First-principles data

| Compound | Space group | Case | Functional | Remark | Result | measured |
|---|---|---|---|---|---|---|
| Mg2CdSnS4 | R3m | - | PET-MAD-S 1.6 (machine-learned potential) | - | shear modulus (Hill average) 38.24 GPa; Young's modulus (Hill average) 97.55 GPa; elastic constant C11 120.1 GPa; elastic constant C12 44.64 GPa; elastic constant C13 48.20 GPa; elastic constant C33 130.6 GPa | - |
| monoclinic hafnium ruthenium titanium nitride HfRuTi<sub>2</sub>N<sub>2</sub> | Pm, #6 | - | DFT-PBEsol | - | resistivity at 300 K 74 μΩ cm | - |
| orthorhombic manganese palladium platinum oxide MnPd<sub>2</sub>PtO<sub>6</sub> | Cmmm, #65 | under biaxial strain of -0.75% in the (001) plane | DFT-r2SCAN | - | lattice constant a 7.075 Å; lattice constant b 9.853 Å; lattice constant c 3.207 Å; density 8.303 g/cm³; mean distance to the nearest neighbour 2.002 Å; shortest distance from O to its first shell of neighbours 1.942 Å | - |
| cubic chromium germanide Cr<sub>7</sub>Ge | Pm-3, #200 | under biaxial strain of -0.5% in the (001) plane | DFT-PBEsol | without LO-TO splitting | top optical phonon 333 cm⁻¹ | - |
| CsYTe2 | R3m | - | TASK | - | calculated smallest direct gap 3.332 eV | - |
| α-AlAsO<sub>4</sub> | - | - | r2SCAN+D4 | - | lowest optical phonon at the zone centre (negative if imaginary) 50.78 cm⁻¹; mean electronic relative permittivity 2.599; long-wavelength refractive index (mean over directions) 1.612; birefringence (extraordinary less ordinary index) 0.015 | refractive index 1.596 (trigonal, at 589.6 nm) |
| AuTi₃N | Pm3̄m | biaxially strained by +3% in the (001) plane, cell otherwise fixed | DFT-r2SCAN | - | net moment 0.2 μB per atom | - |
| tetragonal hafnium copper silicide HfCuSi<sub>2</sub> | P4/nmm, #129 | - | DFT-PBEsol | - | calculated band gap 0.0 eV | - |